Simulation summary

Task: estimate the GGA-PBEsol result for the band of the O-C stretch of CH3 bonded to O (the higher in wavenumber of 2 such; 2 modes per cell) at the reacting site after the step Hf-O-H* + Ti(OMe)4 → Hf-O-Ti(OMe)3* + MeOH (earlier: HfCl4 binds at O-H and loses Cl as HCl, then H2O replaces the grafted group's Cl with OH, releasing HCl (three times)) on α-cristobalite SiO2(101) with 4.9 single silanols per nm² (1.6 nm² cell) (remark: such values missed their lab check in r2SCAN+rVV10; the product may have lower forms).
Answer: intensity-weighted band center in the harmonic approximation 1170 1/cm